{"compound": "Cu with 0.09% Ta, 200 nm grains and Σ5(100) twist boundaries", "method": "Our DFT code (PBE) with saddles", "activation energy for diffusion of matrix atoms in the solute-covered GB [eV]": 1.18, "residual solute content in the grains [at%]": 0.057, "energy of the segregated relative to the unsegregated state [eV]": -0.570, "log10 of the time-to-failure (TTF) in h": 4.10}
{"compound": "Al–0.24% Mg with a grain size of 60 nm and Σ5(310) grain boundaries", "method": "PBE saddle and defect formation energies", "activation energy for diffusion of matrix atoms in the solute-covered GB [eV]": 0.882}
{"compound": "Al with 0.155% Y, 120 nm grains and Σ5(310) boundaries", "method": "VASP (PBEsol) with Borisov's relation", "activation energy for diffusion of matrix atoms in the solute-covered GB [eV]": 1.30, "residual solute content in the grains [at%]": 0.049, "energy of the segregated relative to the unsegregated state [eV]": -1.34, "log10 of the time-to-failure (TTF) in h": 3.61}
{"compound": "Cu–0.15% Nb with a grain size of 120 nm and Σ5(310) grain boundaries", "method": "PBE", "activation energy for diffusion of matrix atoms in the solute-covered GB [eV]": 1.41, "energy of the segregated relative to the unsegregated state [eV]": -1.40}